Computed values

r2SCAN predicts that a defect pair of a germanium-for-lanthanum substitution and a silicon-for-lanthanum substitution (Ge_La–Si_La) in A-type La₂O₃ (charge 0, C1 but nearly Cs symmetry, local vibrational mode: the 2nd highest of 4 found about its light atoms) (remark: its lab check passed, but had no case like this) has an isotopic shift Δν in the harmonic approximation (³⁰Si relative to ²⁸Si at the Si atom of the defect) of -12.7 cm⁻¹.
rev-vdW-DF2 predicts that Ti(CH₃)₂* + H* → Ti(CH₃)* + CH₄* on Ti₅Si₃(0001) (Si/Ti termination) (remark: this method puts whole depositions too far uphill; the program warned about an electronic state) has a reaction energy E_rxn, non-interacting separate adsorbates of 1.28 eV.
HSE06 gives a defect pair of a carbon-for-oxygen substitution and an yttrium-for-zirconium substitution (C_O–Y_Zr) in ordered Hf₀.₅Zr₀.₅O₂ (Pc) (polar orthorhombic phase, Hf and Zr in alternate (001) planes, charge 0, spin 1/2, on the O site with 2 Hf and 1 Zr at a mean 2.11 Å, about C1 symmetry, nucleus: O with 2 Zr at 2.03 to 2.11 Å and 1 Hf at 2.24 Å, 2.75 Å from the atom with the most spin) (remark: this charge is never the stable one) a smallest-magnitude principal value of the ¹⁷O hyperfine tensor of -5.83 MHz, an intermediate-magnitude principal value of the ¹⁷O hyperfine tensor of -5.98 MHz, a largest-magnitude principal value of the ¹⁷O hyperfine tensor of -16.1 MHz and a core-polarization contribution to the ¹⁷O isotropic hyperfine coupling constant of 2.53 MHz.
rev-vdW-DF2 gives an adlayer of atomic C on Rh(100) (1.16 nm² cell) a WF at 12.0 per nm² of 5.64 eV and an adsorbate Bader charge, averaged over the adlayer, at 12.0 adsorbates/nm² of -0.52 e.
rev-vdW-DF2 predicts that the band of the symmetric Si-O stretch of O bonded to two Si (mixed with the rock of CH3 bonded to Si; motion of the slab's own bonds; 2 modes per cell) at the reacting site after the step O-H* + O-SiMe2(NMe2)* → (O)2SiMe2* + HNMe2 (earlier: SiMe2(NMe2)2 binds at O-H and loses NMe2 as HNMe2) on SiO₂ (amorphous, surface OH: 4.1 nm⁻²) (cell area 1.5 nm²) (remark: such values missed their lab check in r2SCAN+rVV10; one small patch, and a learned potential made the glass; the product may have lower forms; less sure, as it couples to atoms that were held) has an intensity-weighted mean harmonic frequency of 732 cm⁻¹.
ωB97M-V//ωB97X-D3(BJ) predicts that the gas-phase protolysis Sn(CH3)4 + CH3SH → Sn(CH3S)(CH3)3 + CH4 (remark: this method missed its lab check on activation energies) has an enthalpic barrier at 298 K from infinitely separated reactants along the singlet reaction path of 160.0 kJ mol⁻¹.
HSE06 predicts that interstitial O near the interface of amorphous HfO2 on amorphous SiO2 (5.3 Å into the amorphous HfO2 from interface 1, bonded to 2 O at charge +2, bonded to 3 Hf at charge -2, Fermi level at the VBM of amorphous HfO2, against O2 molecules) (remark: one site in one model; not checked against measurements) has a formation energy (q = +2) of -1.31 eV, a formation energy (q = +1) of 0.14 eV and a formation energy (q = -1) of 3.40 eV.
ωB97M-V//ωB97X-D3(BJ) gives CpNiNO + HCl → NiCl(NO) + CpH (gas phase) (remark: spin-contaminated) an Eckart transmission coefficient for the highest-energy transition state at 100 °C of 1, an Eckart transmission coefficient for the highest-energy transition state at 200 °C of 1, an Eckart transmission coefficient for the highest-energy transition state at 300 °C of 1 and an Eckart transmission coefficient for the highest-energy transition state at 400 °C of 1.
r2SCAN predicts that an In atom (bonded to 6 O; to 5 O without the defect; 3.23 Å from the defect) at an O vacancy (charge +2; the missing O was bonded to 3 Ga; nearest metals Ga at 2.0 Å, Ga at 2.1 Å, Ga at 2.2 Å, In at 3.2 Å and Ga at 3.7 Å) in a-In-Ga-O (cation ratio In:Ga = 1:2) (remark: not checked against measurements; a learned potential made the glass; includes a lasting rearrangement of the glass; without the cell's charged background, about 0.2 eV higher per unit of positive charge; with the core hole its sign may differ) has an In 1s binding energy shift in the initial-state approximation, relative to the In mean in the pristine film of 0.23 eV and a ΔE_B(In 1s, initial state) with respect to the same site in the defect-free cell of -0.02 eV.
r2SCAN gives a Ga atom (bonded to 6 O; 3.91 Å from the defect) at interstitial H (charge +1; as a hydroxyl; nearest metals Ga at 2.4 Å, In at 2.7 Å, Ga at 3.0 Å, Zn at 3.1 Å and Ga at 3.4 Å) in a-In–Ga–Zn–O with cation ratio In:Ga:Zn = 1:4:1 (remark: not checked against measurements; a learned potential made the glass; without the cell's charged background, about 0.2 eV higher per unit of positive charge; with the core hole its sign may differ) a Ga 1s binding energy shift in the initial-state approximation, relative to the Ga mean in the pristine film of -0.12 eV and a ΔE_B(Ga 1s, initial state) with respect to the same site in the defect-free cell of 0.04 eV.
r2SCAN+rVV10//rev-vdW-DF2 gives the reaction cyclo[CCCHCHCHCH]* → CCHCHCHCHC* on Mo/Si-terminated tetragonal MoSi2(110) (remark: not checked against measurements) a reaction energy E_rxn, non-interacting separate adsorbates of -0.27 eV.
HSE06 gives Hf on Ge's site next to a vacancy of Ge in α-quartz GeO2 (P3121) (in its lowest form at each charge) (remark: not checked against measurements) an Ω_rel at q = 0 of -20.0 Å3, a rate of change of formation energy with (001) in-plane biaxial tensile strain at charge 0 of 146 meV/%, a lowest slope of formation energy vs. tensile strain among defect orientations, uniaxial stress along [100], charge 0 of -19 meV/% and a rate of change of the formation energy with uniaxial-stress tensile strain along [100], q = 0, highest value over orientations of 137 meV/%.
r2SCAN gives an extra Si atom in amorphous Ru50Ti50 (relaxed from the largest voids, mean over sites) (remark: a learned potential made the glass) a Bader partial charge of silicon at rest, not at the saddle point of -0.46 e, a Si Bader volume at the local minimum of 15.2 Å3, a magnetic moment of Si at rest of 0 μ_B and a first-neighbour distance of the Si atom at its local energy minimum of 2.40 angstrom.
LC-ωPBE-D3(BJ)/SMD//B3LYP-D4 gives the reaction of the HF₂⁻ anion with SiF₃–OSiH₃ (model compound for SiO₂) that cleaves the Si–O linkage in water (3 additional explicit water molecules, 1 M etchant, associative mechanism, second alternative to the lowest pathway found) (remark: this method missed its lab check; rough, as a constrained structure stands in for a saddle) an overall free-energy barrier ΔG‡ (25 °C, largest climb from the reactants or any earlier minimum) of 33.4 kJ mol⁻¹.
HSE06 gives a defect pair of a silicon-for-zirconium substitution and a silicon-for-zirconium substitution (Si_Zr–Si_Zr) in monoclinic O₂Zr (charge +1, spin 1/2, about C1 symmetry, nucleus: Si with 4 O at 1.64 to 1.66 Å, part of the defect, 2.89 Å from the atom with the most spin) (remark: the isotropic part lacks core polarization) an eigenvalue of A(²⁹Si) closest to zero of 15.9 MHz, a ²⁹Si hyperfine parameter A_2 (principal values ordered by magnitude) of 17.3 MHz and a silicon-29 hyperfine interaction along the principal axis of strongest coupling of 18.1 MHz.
RPBE//rev-vdW-DF2 gives the reaction Ni(CH2CHCH2)(Cp)* → Ni(cyclo[CCHCHCHCH])(CH2CHCH2)* + H* on Ni-terminated δ-Ni2Si(100) (axes b < a < c) precovered with 4.8 I per nm² (surface cell area 1.05 nm²) (remark: the layer rearranges into a higher form than its reference, and a lower one may exist; the reactant is unbound in this method, so this means little) a transition-state energy relative to the adsorbed reactant of 2.93 eV.